Relaxed structures from a DFT study of WCl5 adsorbed on bare Cu(100)

They can include metastable forms and reference structures, such as a clean host or a free molecule. Learned potentials proposed many of the starting structures, and made any amorphous part.

A slab (Cl5Cu64W, net moment 2.2 μB), relaxed in r2SCAN+rVV10 with the first 32 atoms held:
70
Lattice="10.07 0 0 0 10.07 0 0 0 26" pbc="T T F"
Cu 1.259 1.259 5
Cu 3.776 1.259 5
Cu 6.294 1.259 5
Cu 8.811 1.259 5
Cu 1.259 3.776 5
Cu 3.776 3.776 5
Cu 6.294 3.776 5
Cu 8.811 3.776 5
Cu 1.259 6.294 5
Cu 3.776 6.294 5
Cu 6.294 6.294 5
Cu 8.811 6.294 5
Cu 1.259 8.811 5
Cu 3.776 8.811 5
Cu 6.294 8.811 5
Cu 8.811 8.811 5
Cu 0 0 6.78
Cu 2.518 0 6.78
Cu 5.035 0 6.78
Cu 7.553 0 6.78
Cu 0 2.518 6.78
Cu 2.518 2.518 6.78
Cu 5.035 2.518 6.78
Cu 7.553 2.518 6.78
Cu 0 5.035 6.78
Cu 2.518 5.035 6.78
Cu 5.035 5.035 6.78
Cu 7.553 5.035 6.78
Cu 0 7.553 6.78
Cu 2.518 7.553 6.78
Cu 5.035 7.553 6.78
Cu 7.553 7.553 6.78
Cu 1.266 1.261 8.585
Cu 3.768 1.256 8.637
Cu 6.294 1.258 8.574
Cu 8.803 1.264 8.585
Cu 1.267 3.77 8.578
Cu 3.775 3.773 8.577
Cu 6.294 3.77 8.57
Cu 8.8 3.772 8.575
Cu 1.262 6.285 8.571
Cu 3.775 6.297 8.582
Cu 6.295 6.303 8.567
Cu 8.815 6.292 8.552
Cu 1.267 8.82 8.576
Cu 3.772 8.816 8.581
Cu 6.289 8.814 8.568
Cu 8.818 8.812 8.566
Cu 5.029 2.533 10.34
Cu 10.042 2.527 10.298
Cu 10.059 5.044 10.292
Cu 2.517 5.05 10.34
Cu 5.048 5.066 10.29
Cu 7.566 5.054 10.29
Cu 2.506 7.525 10.304
Cu 5.041 7.537 10.336
Cu 7.572 7.539 10.287
Cu 10.063 7.542 10.29
Cu 5.049 10.066 10.343
Cu 7.581 10.052 10.302
Cu 10.051 10.068 10.322
Cu 2.502 2.521 10.384
Cu 7.562 2.521 10.366
Cu 2.508 10.055 10.387
W 3.882 1.26 12.465
Cl 5.863 2.763 12.477
Cl 5.408 9.396 12.51
Cl 2.374 3.19 12.575
Cl 1.985 9.811 12.604
Cl 3.987 1.294 14.771

A slab (Cl5Cu64W, net moment 1.6 μB), relaxed in rev-vdW-DF2 with the first 32 atoms held:
70
Lattice="10.204 0 0 0 10.204 0 0 0 26.3458" pbc="T T F"
Cu 1.276 1.276 5.066
Cu 3.826 1.276 5.066
Cu 6.378 1.276 5.066
Cu 8.928 1.276 5.066
Cu 1.276 3.826 5.066
Cu 3.826 3.826 5.066
Cu 6.378 3.826 5.066
Cu 8.928 3.826 5.066
Cu 1.276 6.378 5.066
Cu 3.826 6.378 5.066
Cu 6.378 6.378 5.066
Cu 8.928 6.378 5.066
Cu 1.276 8.928 5.066
Cu 3.826 8.928 5.066
Cu 6.378 8.928 5.066
Cu 8.928 8.928 5.066
Cu 0 0 6.87
Cu 2.551 0 6.87
Cu 5.102 0 6.87
Cu 7.653 0 6.87
Cu 0 2.551 6.87
Cu 2.551 2.551 6.87
Cu 5.102 2.551 6.87
Cu 7.653 2.551 6.87
Cu 0 5.102 6.87
Cu 2.551 5.102 6.87
Cu 5.102 5.102 6.87
Cu 7.653 5.102 6.87
Cu 0 7.653 6.87
Cu 2.551 7.653 6.87
Cu 5.102 7.653 6.87
Cu 7.653 7.653 6.87
Cu 1.288 1.276 8.692
Cu 6.367 1.276 8.692
Cu 8.929 1.276 8.679
Cu 1.284 3.819 8.684
Cu 3.827 3.815 8.693
Cu 6.37 3.819 8.683
Cu 8.929 3.829 8.674
Cu 1.273 6.378 8.673
Cu 3.827 6.378 8.679
Cu 6.381 6.378 8.673
Cu 8.929 6.378 8.664
Cu 1.284 8.936 8.684
Cu 3.827 8.94 8.692
Cu 6.371 8.936 8.683
Cu 8.929 8.926 8.674
Cu 3.827 1.276 8.766
Cu 7.678 2.556 10.436
Cu 10.181 2.556 10.435
Cu 2.546 5.126 10.435
Cu 5.107 5.126 10.435
Cu 7.663 5.112 10.421
Cu 10.195 5.111 10.421
Cu 2.546 7.629 10.435
Cu 5.108 7.629 10.435
Cu 7.663 7.644 10.421
Cu 10.195 7.644 10.421
Cu 7.678 10.199 10.435
Cu 10.181 10.199 10.435
Cu 2.541 2.562 10.513
Cu 5.114 2.562 10.511
Cu 2.541 10.193 10.512
Cu 5.114 10.193 10.51
W 3.832 1.274 12.619
Cl 2.116 2.991 12.742
Cl 5.551 2.99 12.737
Cl 2.116 9.76 12.74
Cl 5.55 9.76 12.736
Cl 3.837 1.272 14.939

A slab (Cl5Cu64W, net moment 2.1 μB), relaxed in vdW-DF2 with the first 32 atoms held:
70
Lattice="10.6168 0 0 0 10.6168 0 0 0 27.4118" pbc="T T F"
Cu 1.327 1.327 5.271
Cu 3.981 1.327 5.271
Cu 6.636 1.327 5.271
Cu 9.289 1.327 5.271
Cu 1.327 3.981 5.271
Cu 3.981 3.981 5.271
Cu 6.636 3.981 5.271
Cu 9.289 3.981 5.271
Cu 1.327 6.636 5.271
Cu 3.981 6.636 5.271
Cu 6.636 6.636 5.271
Cu 9.289 6.636 5.271
Cu 1.327 9.289 5.271
Cu 3.981 9.289 5.271
Cu 6.636 9.289 5.271
Cu 9.289 9.289 5.271
Cu 0 0 7.148
Cu 2.655 0 7.148
Cu 5.308 0 7.148
Cu 7.963 0 7.148
Cu 0 2.655 7.148
Cu 2.655 2.655 7.148
Cu 5.308 2.655 7.148
Cu 7.963 2.655 7.148
Cu 0 5.308 7.148
Cu 2.655 5.308 7.148
Cu 5.308 5.308 7.148
Cu 7.963 5.308 7.148
Cu 0 7.963 7.148
Cu 2.655 7.963 7.148
Cu 5.308 7.963 7.148
Cu 7.963 7.963 7.148
Cu 9.29 1.327 9.006
Cu 1.345 3.964 9.039
Cu 6.618 3.964 9.039
Cu 9.29 3.992 9.012
Cu 1.317 6.636 9.011
Cu 3.982 6.636 9.006
Cu 6.646 6.636 9.011
Cu 9.29 6.636 9.009
Cu 1.345 9.307 9.039
Cu 6.618 9.308 9.039
Cu 9.29 9.28 9.012
Cu 1.359 1.327 9.055
Cu 3.982 1.327 9.147
Cu 6.604 1.327 9.056
Cu 3.982 3.95 9.056
Cu 3.982 9.322 9.056
Cu 8 2.656 10.823
Cu 10.579 2.656 10.823
Cu 2.653 5.346 10.822
Cu 5.311 5.346 10.823
Cu 7.972 5.319 10.826
Cu 10.607 5.319 10.826
Cu 2.653 7.925 10.822
Cu 5.311 7.925 10.823
Cu 7.973 7.953 10.826
Cu 10.607 7.952 10.826
Cu 8 10.615 10.822
Cu 10.579 10.615 10.823
Cu 2.643 2.666 10.958
Cu 5.321 2.666 10.96
Cu 2.644 10.606 10.958
Cu 5.321 10.606 10.96
W 3.975 1.326 13.346
Cl 2.222 3.078 13.312
Cl 5.726 3.078 13.317
Cl 2.223 10.189 13.311
Cl 5.728 10.191 13.316
Cl 3.968 1.325 15.686
